Crystal  System  Method  Remark  Principal ³¹P hyperfine value (smallest in size) [MHz]  Principal ³¹P hyperfine value (middle in size) [MHz]  Principal ³¹P hyperfine value (largest in size) [MHz]
hafnon (hafnium(IV) silicate)  silicon–phosphorus complex (SiHf–PSi), charge 0, spin 1/2, about C1 symmetry, nucleus: P with 4 O at 1.50 to 1.57 Å, part of the defect, 3.39 Å from the atom with the most spin  DFT-HSE06  the isotropic part lacks core polarization  -1.94  -2.02  3.74